Formula  Symmetry  System  Theory  E_strain [meV atom⁻¹]  ⟨σ_∥⟩ (tension positive) [GPa]
Sr2MgB2O6  C2/m  biaxially strained by -1.5% in the (010) plane  MACE-MPA-0 (machine-learned potential)  3.540  -3.344